Computed values

At the optB88-vdW//rev-vdW-DF2 level, the reaction RuCp2* → Ru(cyclo[CCHCHCHCH])(Cp)* + H* on Ru(0001) precovered with 7.5 H per nm² (periodic surface cell of 1.59 square nanometres) (remark: the same calculation in rev-vdW-DF2 missed its lab check on clean surfaces' barriers) shows an activation barrier relative to the adsorbed reactant of 0.25 eV and a change in apparent activation energy relative to the clean surface, both measured from the gas phase of 0.01 eV.
At the RPBE//rev-vdW-DF2 level, the reaction SiHN(CH3)2* → SiN(CH3)2* + H* on Mo(111) shows an activation barrier relative to the adsorbed reactant of 0.18 eV.